Ag₃In [Pmmn], (001) slab, 10.2 Å thick | TM | DOS within ~0.2 eV of EF 0.303 states/eV per atom
IrRhNi2Al4 [P4/mmm], (110) surface, 8.3 Å film | hybrid DFT (HSE06) (remark: doubtful) | DOS within ~0.2 eV of EF 0.286 states/eV per atom
Mg2Ir2Al [Immm], (010) surface, 5.6 Å film | DFT (PBEsol) (remark: doubtful) | DOS within ~0.2 eV of EF 0.376 states/eV per atom
Zr₄InC₂S [P-6m2], (11-20) slab, 8.4 Å thick | DFT (r2SCAN) | DOS within ~0.2 eV of EF 0.581 states/eV per atom
CaRhPtGa₂ [P4/nmm] | hybrid DFT (HSE06) (remark: doubtful) | DOS within ~0.2 eV of EF 0.272 states/eV per atom
TaSiP [P4/nmm], (100) surface, 8.5 Å film | DFT (PBEsol) | DOS within ~0.2 eV of EF 0.442 states/eV per atom
Ta₄W₂Mo₃ [P-3m1], (10-10) slab, 3.9 Å thick | DFT (r2SCAN) | DOS within ~0.2 eV of EF 1.082 states/eV per atom
brucite-type H₂CoO₂, 2D slab, 2 layers thick | r2SCAN+rVV10 | DOS within ~0.2 eV of EF 1.001 states/eV per atom | spin polarization ratio near the Fermi energy -100 % | maximum atom-resolved spin moment 2.707 μ_B
CrRu₂ [C2/m], (100) slab, 4.6 Å thick | r2SCAN+rVV10 | DOS within ~0.2 eV of EF 1.173 states/eV per atom
CaRhBi [Pnma], (100) slab, 7.3 Å thick | r2SCAN+SOC | DOS within ~0.2 eV of EF 0.479 states/eV per atom
BaPdSn₃ [I4mm], (100) slab, 4.9 Å thick | vdW-DF-cx | DOS within ~0.2 eV of EF 0.851 states/eV per atom
ScFeAl₂ [P4/mmm], (110) slab, 4.1 Å thick | rMS-RPBEl | DOS within ~0.2 eV of EF 0.618 states/eV per atom | maximum atom-resolved spin moment 2.284 μ_B
Ag₇Cu₂ [C2/m], (100) slab, 8.6 Å thick | HSE12s | DOS within ~0.2 eV of EF 0.242 states/eV per atom
Ru3CoNi2 [Cm], (010) surface, 6.5 Å film | BEEF-vdW | DOS within ~0.2 eV of EF 1.469 states/eV per atom | spin polarization ratio near the Fermi energy -8.67 % | maximum atom-resolved spin moment 1.676 μ_B
Y2RhSn [P21/m], (010) surface, 3.9 Å film | hybrid DFT (HSE06) | DOS within ~0.2 eV of EF 0.717 states/eV per atom
Ba₃Ga₂Si₄ [C2/m] | DFT (LDA) | DOS within ~0.2 eV of EF 0.455 states/eV per atom